Calculated properties

With HSE06 on r2SCAN+rVV10 geometries, we obtain for GaN, layered hexagonal, buckling suppressed by constraint, Sc dopant on 16.7% of cation sites (epitaxially strained to the (0001) plane of the wurtzite phase at 0% biaxial strain, single Ga<sub>40</sub>Sc<sub>8</sub>N<sub>48</sub> SQS) (remark: this method missed its lab check) a computed energy gap (counting any defect levels) of 3.23 eV.
With r2SCAN+rVV10//rev-vdW-DF2, we obtain for the reaction 2 TiSi2(s) + TiF4(g) → 3 TiSi(s) + SiF4(g) (remark: this method missed its lab check, putting depositions too far uphill) a ΔE<sub>elec</sub> of reaction of -1.02 eV, a Gibbs free energy change at 200 °C for gaseous reactants and products each at 1 bar of -0.81 eV, a Gibbs free energy change at 300 °C for gaseous reactants and products each at 1 bar of -0.77 eV and a Gibbs free energy change at 400 °C for gaseous reactants and products each at 1 bar of -0.74 eV.
With rev-vdW-DF2//r2SCAN+rVV10, we obtain for the reaction O-H* + Zr(NMe2)4 → O-Zr(NMe2)3* + HNMe2 (first ligand exchange) on α-cristobalite SiO<sub>2</sub>(101) with 4.9 Q3 silanols (single Si-OH) per nm² (lateral cell area of 1.63 nm²) (remark: r2SCAN+rVV10 missed its lab check on barriers; no saddle was found; the barrier from the intact adsorbed state is unknown) an overall kinetic barrier for reaction and desorption (largest cumulative climb between any state and a later one) of 0.82 eV.
With r2SCAN, we obtain for As on In's site at the I1 stacking fault on (0001) in InN in P6<sub>3</sub>mc (q = 0) (remark: not checked against measurements; the reference site may not be converged; the charge may not stay on the guest) a segregation energy at the site closest to the fault plane (negative = bound) of -0.057 eV, a ΔE<sub>seg</sub> (most favorable site near the fault, negative = segregation favored) of -0.067 eV and a Δγ per 1% of sites (dilute random solution estimate) of -0.7 mJ/m².
Calculations on Er on In's site in ZnInGaO4 in R3m (ordered model, neutral, 1e20 defects/cm³, averaged over directions) with PBEsol (partly with r2SCAN force constants) + T-matrix and Boltzmann transport (remark: the same calculation in r2SCAN missed its lab check; the real, disordered material conducts heat much less well; probably a little high, from the phonon mesh) yield a relative decrease in lattice thermal conductivity κ<sub>L</sub> at 300 K of 9.4 % and an increase in thermal resistivity at 300 K of 4.5 m K/kW.
Calculations on wurtzite-type Al<sub>0.83</sub>Sc<sub>0.17</sub>N with yttrium substituted on 4.17% of the cation sites (no applied stress, one SQS realization with cell contents Al<sub>38</sub>Sc<sub>8</sub>Y<sub>2</sub>N<sub>48</sub>) with PBEsol (remark: not checked against measurements) yield an a of 3.215 angstrom and a c-axis lattice constant of 5.028 angstrom.
Calculations on a single adsorbed iridium atom on (0001)-oriented ruthenium strained 3% in biaxial tension with transition-state theory on PBEsol with r2SCAN+rVV10's prefactor (remark: not checked against measurements) yield a hop frequency per pathway in the easiest direction at 25 °C of 3.2 s⁻¹, a hop frequency per pathway in the easiest direction at 100 °C of 800 s⁻¹, a hop frequency per pathway in the easiest direction at 250 °C of 430000 s⁻¹ and a hop frequency per pathway in the easiest direction at 400 °C of 1.4e+07 s⁻¹.
With BEEF-vdW on rescaled rev-vdW-DF2 geometries, we obtain for In_Ta in Ta(110) (site depth 4.6 Å) (remark: the same calculation in rev-vdW-DF2 missed its lab check on pure metals) an E<sub>form</sub>(In_Ta) with respect to InH<sub>3</sub>(g) − 3/2 H<sub>2</sub>(g) and solid Ta of -1.65 eV.
Calculations on an In atom (bonded to 5 O at 2.05 to 2.20 Å; 3.5 Å from the defect's centre; 6.6 Å into the amorphous In3GaZn2O8 from the interface) at an O vacancy with added 2 H (charge +4; 5.7 Å into the amorphous In3GaZn2O8 from the interface) in a stack of bilayer of a-Al<sub>2</sub>O<sub>3</sub> on top of a-In<sub>3</sub>GaZn<sub>2</sub>O<sub>8</sub> with HSE06 ΔSCF (remark: atoms' shifts narrowly missed their lab check; one small model of the interface; includes a wider rearrangement of the stack; the passivant doesn't stay bonded at the defect; the defect has rebonded away from its first site) yield an In 3d chemical shift relative to the same atom in the absence of the defect of 1.67 eV.
Calculations on interstitial Ni (Ni<sub>i</sub>) diffusion in CW in P-6m2 with r2SCAN (remark: not checked against measurements) yield an E<sub>m</sub> in the (001) plane of 4.01 eV, an upper bound on the migration barrier for three-dimensional diffusion of 5.44 eV and a solution energy at the highest saddle point, relative to bulk Ni of 9.46 eV.
Calculations on H at an interstitial site adjacent to a N antisite on the O site (H<sub>i</sub>–N<sub>O</sub>) in sinoite (N<sub>2</sub>OSi<sub>2</sub>) (charge -1, spin 1/2, about Cs symmetry, nucleus: O with 2 Si at 1.62 to 1.63 Å, 3.81 Å from the atom with the most spin, mean of 2 alike) with DD-PBE0 on HSE06 geometries (remark: this charge is never the stable one) yield a ¹⁷O A<sub>iso</sub> of -10.0 MHz, an anisotropic ¹⁷O hyperfine coupling constant b (A∥ = a + 2b) of -0.29 MHz, a ¹⁷O C<sub>Q</sub> of -5.45 MHz and a net spin within the atom's Voronoi cell of 0.004 electrons.
With LAK on r2SCAN geometries, we obtain for an O atom (bonded to 4 Zn; 2.56 Å from the defect) at an O vacancy holding one H (charge -1; as H on metal; the missing O was bonded to 4 Zn; nearest metals Zn at 1.8 Å, Zn at 1.9 Å, Zn at 2.1 Å, Zn at 2.7 Å and Zn at 3.1 Å) in amorphous In-Zn-O with In:Zn = 1:5 (remark: such values missed their lab check; a learned potential made the glass; it may ionize in a larger cell; metals trap two of the electrons, and in HSE06 such forms are almost never as stable as charge +1) a ¹⁷O quadrupole coupling C_Q (eQV_zz/h) of -1.60 MHz.
Calculations on the reaction Si-H + H2O → Si-OH + H2 of one molecule with one Si-H bond in hydrogenated a-Si containing 10 atomic percent hydrogen (represented by H<sub>12</sub>Si<sub>108</sub>) (at one 1.5 Å bond picked for a low product, with the attacked Si bonded to 1 H and 3 Si, and the leaving H to 1 Si, at the transition state) with r2SCAN+rVV10 (remark: a learned potential made the glass) yield a net Bader charge of the silicon atom under attack of 0.89 e, a Bader effective charge of the departing H atom of -0.53 e, a Bader charge on the O atom of the molecule of -1.36 e and an AIM charge on the hydrogen atom being transferred of 0.49 e.
Calculations on Cl at an interstitial site (Cl<sub>i</sub>) in CaF<sub>2</sub> in Fm-3m with r2SCAN yield a nearest-neighbour Cl–F distance, charge state +1 of 1.78 angstrom and a nearest-neighbour Cl–Ca distance, charge state -1 of 2.55 angstrom.
With ωB97M-V//ωB97X-D3(BJ), we obtain for the gas-phase oxidative addition Rh(C2H4)Cp + SiH4 → RhH(C2H4)(SiH3)Cp (remark: this method missed its lab check on transition metals' reaction enthalpies) a ΔH<sub>r</sub>(T = 298 K) of -165.1 kJ/mol, a reaction Gibbs free energy (T = 100 °C, p = 1 bar) of -110.1 kJ/mol, a reaction Gibbs free energy (T = 200 °C, p = 1 bar) of -95.2 kJ/mol, a reaction Gibbs free energy (T = 300 °C, p = 1 bar) of -80.5 kJ/mol and a reaction Gibbs free energy (T = 400 °C, p = 1 bar) of -65.9 kJ/mol.
Calculations on atomic O adsorbed on Al/Rh-terminated RhAl(110) with rev-vdW-DF2 yield a d<sub>min</sub>(O–Al), adsorbate O to surface Al of 1.81 angstrom and a d<sub>min</sub>(O–Rh), adsorbate O to surface Rh of 2.27 angstrom.
With transition-state theory on HSE06-D3(BJ)//r2SCAN+rVV10, we obtain for the reaction N-H* + SiMe3(OMe) → N-SiMe3* + MeOH (SiMe3(OMe) = methoxytrimethylsilane) on amorphous Si<sub>3</sub>N<sub>4</sub> with 4.3×10¹⁴ cm⁻² NH<sub>2</sub> and 4.3×10¹⁴ cm⁻² NH (lateral cell area 1.16 nm², under 10 Pa of gas) (remark: r2SCAN+rVV10 missed its lab check on sticking probabilities; a higher saddle may lie on the way; its edge-sharing tetrahedra may be unusually reactive; one patch of a glass that a learned potential made; the slab has a lower form) an Arrhenius activation energy referenced to the adsorbed state at 250 °C of 1.28 eV, a log10[k(250 °C)/s⁻¹] for the adsorbed precursor state reacting of -2.0, a log10 of the reverse rate constant in s⁻¹ at 250 °C of 2.7 and a decadic logarithm of the reaction probability per incident molecule at 250 °C of -13.0.
Calculations on the aqueous cleavage of the Si-O bond of Si(CH3)(OH)2-OSiH3 (a cluster model of a low-k organosilicate) by F⁻ with NH4⁺ (3 further explicit waters, etchant at 1 mol/L, its parts already together, associative path) with PBE0-D3(BJ)/SMD//B3LYP-D4 (remark: this method missed its lab check) yield a G(reactant complex) − G(separated reactants) at 25 °C of 8.1 kJ/mol, a free energy of the Si–F bond-forming transition state TS1 relative to the isolated reactants at 25 °C of 53.3 kJ/mol, a Gibbs free energy of the intermediate (adduct) relative to the separated reactants at 25 °C of 41.8 kJ/mol, a ΔG(isolated reactants → transition state 2) for cleavage of the Si–O bond at 25 °C of 65.6 kJ/mol and a free energy of the product complex with respect to the isolated reactants at 25 °C of 20.6 kJ/mol.
Calculations on a surface Zr atom (bonded to 6 O; 1.4 Å below the adsorbate-free surface's top heavy atom) beside the adsorbed product of the step OH* + MeSO3H → O3SMe* + H2O on hydroxylated monoclinic ZrO<sub>2</sub> (-111) facet with 4.5 μ-OH groups per nm² (surface coverage 0.75 nm⁻²) with PBEsol ΔSCF on r2SCAN+rVV10 geometries (remark: its lab check passed, but had no case like this; the product may have lower forms; less sure for a transition metal in a compound) yield a ΔBE(Zr 3d5/2) vs. the substrate peak of 0.37 eV.
With r2SCAN, we obtain for layered hexagonal (held flat) AlN with Gd on 16.7% of the cation sites (clamped to the wurtzite phase's (0001) plane at -3% biaxial strain, one quasi-random Al40Gd8N48 cell) (remark: not checked against measurements) an a of 3.135 angstrom and a c-axis lattice constant of 5.792 angstrom.
Calculations on polar orthorhombic (Pca21) HfO2 with Al on 6.25% of the cation sites and compensating vacancies on 1.56% of the O sites ((001) film at 0% biaxial strain, one quasi-random Hf30Al2O63 cell, uniform polarization reversal through the tetragonal structure) with r2SCAN+rVV10 (remark: the tetragonal structure is distorted) yield an average relative displacement of anions and cations on polarization reversal of 0.480 angstrom and an anion effective charge Z<sub>eff</sub> averaged over its displacement of -1.95 e.
With rev-vdW-DF2//r2SCAN+rVV10, we obtain for the reaction SiCl4(g) → SiCl3* + Cl* (dissociative adsorption) at two neighbouring atoms of a step's edge (bare Si and bare Si) on otherwise hydrogen-covered (000-1) face of 4H-SiC with bilayer steps (lateral cell area of 2.62 nm²) (remark: not checked against measurements; a structure isn't fully relaxed; its electronic state is in doubt) an E<sub>ads</sub> before reaction (negative = bound) of -0.41 eV and a reaction energy ΔE, separated reactants → product of -3.09 eV.
With scalar-relativistic ωB97M-V, we obtain for an isolated pair of neutral Be and Pt atoms (lowest electronic state found, relative to the separate atoms) (remark: not checked against measurements; lacks spin-orbit coupling, which matters here) a two-body interaction energy at 1.3 Å separation of 5.422 eV, a two-body interaction energy at 1.4 Å separation of 1.707 eV, a two-body interaction energy at 1.5 Å separation of -0.598 eV and a two-body interaction energy at 1.6 Å separation of -1.970 eV.
With RPBE//rev-vdW-DF2, we obtain for O<sub>13</sub>V<sub>6</sub> in C2/m (remark: open d shells are described poorly without a U; only collinear orders in a small cell were searched) a M<sub>tot</sub> per f.u. of 4 μB and a maximum local magnetic moment of 0.94 μB.
With LC-ωPBE-D3(BJ)/SMD//B3LYP-D4, we obtain for the aqueous cleavage of the Si-O bond of Si(OH)3-OAs(OH)2 (a cluster model of arsenic-doped oxide) by acid hydrolysis with H3O⁺ (extra explicit waters: 3, etchant: 1 M, mechanism: associative) (remark: this method missed its lab check; the change with temperature is unreliable; probably too high, as the hydronium must stay beside the bond) a log10 of the Eyring rate constant per bond (s⁻¹) at 80 °C and 1 M etchant of -0.5 and a log10 of the Eyring rate constant per bond (s⁻¹) at 160 °C and 1 M etchant of 0.0.
With r2SCAN, we obtain for an interstitial Ru atom in organosilicate glass (SiCOH) with 25% CH<sub>2</sub> bridges (charge state 0, averaged over cells) (remark: the glass is a bond-switching model) a Ru Bader charge, transition-state configuration of migration of 0.17 e, a M<sub>tot</sub> (migration transition state) of 1.3 μB, a NN distance of Ru (migration transition state, TS) of 1.97 angstrom and a strain energy of the amorphous host at the migration saddle point of 1.21 eV.
Calculations on C<sub>2</sub>H<sub>2</sub>(ad) → 2 CH(ad) on Rh(111) (CO precoverage: 6.0 nm⁻²) (lateral cell area: 1.01 nm²) with harmonic transition-state theory on optB88-vdW//rev-vdW-DF2 (remark: the same calculation in rev-vdW-DF2 missed its lab check on clean surfaces' barriers; any barrier to entering the layer is left out) yield a decadic logarithm of the reactive sticking coefficient at 300 °C in the absence of blocking by the layer of 0.0.
Calculations on AlRu in Pm-3m (under uniaxial strain perpendicular to (110), in-plane lattice parameters fixed) with r2SCAN (remark: run without spin, though a magnetic state lies lower at the highest stress; past the first instability in r2SCAN) yield a bond distance r_Ru–Al (bond with the largest elongation, ε<sub>tensile</sub> = 18%) of 2.900 angstrom, a bond distance r_Ru–Al (bond with the largest elongation, ε<sub>tensile</sub> = 21%) of 2.954 angstrom, a bond distance r_Ru–Al (bond with the largest elongation, ε<sub>tensile</sub> = 24%) of 3.009 angstrom, a bond distance r_Ru–Al (bond with the largest elongation, ε<sub>tensile</sub> = 27%) of 3.064 angstrom, a bond distance r_Ru–Al (bond with the largest elongation, ε<sub>tensile</sub> = 30%) of 3.119 angstrom and a bond distance r_Ru–Al (bond with the largest elongation, ε<sub>tensile</sub> = 33%) of 3.175 angstrom.
Calculations on wurtzite-type Al<sub>0.67</sub>Sc<sub>0.33</sub>N with gallium substituted on 8.33% of the cation sites ((0001) epitaxial film, +3% biaxial strain, alloy modeled by one Al<sub>28</sub>Sc<sub>16</sub>Ga<sub>4</sub>N<sub>48</sub> SQS) with PBEsol (remark: not checked against measurements) yield an a of 3.369 angstrom and a c-axis lattice constant of 4.762 angstrom.
With HSE06 on r2SCAN geometries, we obtain for an O atom (bonded to 3 In and 1 Zn; 2.90 Å from the defect) at interstitial H (charge -1; as a hydroxyl; nearest metals Zn at 2.4 Å, Zn at 2.5 Å, In at 2.7 Å, In at 2.7 Å and In at 3.5 Å) in amorphous In-Zn-O with In:Zn = 5:1 (remark: such values missed their lab check; a learned potential made the glass; it may ionize in a larger cell; metals trap two of the electrons, and in HSE06 such forms are almost never as stable as charge +1; includes a lasting rearrangement of the glass) a ¹⁷O quadrupole coupling C_Q (eQV_zz/h) of -1.62 MHz.
Calculations on interstitial Ni in Ni5Al3 in Cmmm (with the a axis shorter than b) with RPBE + transition-state theory with r2SCAN vibrations (remark: the same calculation in r2SCAN missed its lab check on diffusion in compounds) yield a log10 D<sub>d</sub> ∥ c (defect diffusivity in cm²/s, T = 300 °C) of -5.7.
Calculations on the splitting of surface-bound SiClF into surface-bound SiCl and one fluorine adatom on the nickel/silicon-terminated (010) face of NiSi (b the shortest axis, c the longest) with rev-vdW-DF2 (remark: this method missed its lab check) yield an intrinsic activation energy of the surface step, from the adsorbed reactant of 0.38 eV.